Calculated properties

- CdSnP$_{2}$(100)/cubic CdS(100) stack, lattice match 2: HSE06 hybrid DFT (remark: not checked against measurements) valence band step from CdS to CdSnP$_{2}$ 1.39 eV, conduction band step from CdS to CdSnP$_{2}$ 0.48 eV
- F-43m InAs(100) on F-43m InP(100), fit 2: r2SCAN+rVV10 valence band step from InP to InAs 0.32 eV